Computed values

At the ωB97M-V//r²SCAN+rVV10 level, the reaction O-[C3H9Si]* + InCp → O-In* + [C3H9Si]C5H5 (InCp = (cyclopentadienyl)indium) at a full inhibitor layer of (dimethylamino)trimethylsilane (bound by SiMe3(NMe2) + H* → SiC3H9* + C2H7N; 2.5 per nm²), less one molecule per cell, on amorphous HfO$_{2}$ with 6.7 OH per 100 Å² of surface (slab cell with a surface area of 1.19 nm²) (remark: not checked against measurements; one patch of a glass that a learned potential made) shows a transition-state energy (relative to the separated reactants) of 1.96 eV, an activation barrier (from the adsorbed state) of 2.81 eV, a reaction energy (from the separated reactants to the adsorbed products) of 0.96 eV and a reaction energy (from the separated reactants to the separated products) of 1.60 eV.